Simulation summary

Within r2SCAN meta-GGA, WMo₂MnB₄ [Imm2, No. 44] is found to have a G-modulus of 206 GPa and a tensile modulus of 502 GPa. CuRhSnS₄ [P4₁22, No. 91] was studied in HSE06 hybrid DFT, where its computed energy gap equals 2.01 eV. Within r2SCAN meta-GGA, the (100) surface of A15 Ti₃Hg is found to have a surface energy σ of 1.92 J m-2. Within r2SCAN meta-GGA, the (310) surface of cubic LAO [Pm-3m, No. 221] is found to have a surface energy σ of 1.80 J m-2. Within r2SCAN meta-GGA, MgSnAsP [Cc, No. 9] is found to have a mean atomic volume of 26.3 Å^3/atom. Within r2SCAN+rVV10, Na₂MgGeTe₄ [I-42m, No. 121] is found to have a G-modulus of 9 GPa and a tensile modulus of 23 GPa. Within HSE06+D3, LaTeCl [P4/nmm, No. 129] is found to have a mean atomic volume of 27.1 Å^3/atom. Ga3Se [R-3m] was studied in r2SCAN+rVV10, where its magnetization M equals 0.00 μB/atom. Na2Mg3Mo4O16 [P1] was studied in r2SCAN meta-GGA, where its bulk modulus equals 61 GPa. Within r2SCAN meta-GGA, Pd₅Ga₂Ge [Pbam, No. 55] is found to have a magnetization M of 0.00 μB/atom. Fe₇Al₃ [C2/m, No. 12] was studied in r2SCAN meta-GGA, where its ρ equals 6.36 g/cm^3, its energy above the lowest-energy combination of other phases equals 36 meV/atom, its cohesive energy (E_coh) equals 4.52 eV/atom and its total density of states (TDOS) at EF equals 0.41 per eV per atom. Within HSEsol, aluminum antimonide is found to have a computed Eg (direct) of 2.36 eV, a computed band-gap energy (incl. SOC) of 1.45 eV, a ρ of 4.29 g/cm^3 and an energy above the lowest-energy combination of other phases of -262 meV/atom. In experiments on AlSb (F-43m), the smallest direct gap is 2.3 eV (zincblende, 0 K, at zone centre), the band gap is 1.6 eV (300 K) and the density is 4.22 g/cm³ (zincblende).